Calculated properties

With GFN1-xTB (tight binding), we obtain for SnGe7C4 (P3m1) (+1% uniaxial strain along [11-20], other dimensions held) a D(E) averaged from about 0.4 eV below to about 0.4 eV above E_F of 0.133 states/eV per atom, an energy difference ΔE with respect to the unstrained lattice of 0.767 meV/atom and an axial stress under uniaxial loading (tensile positive) of 1.576 GPa.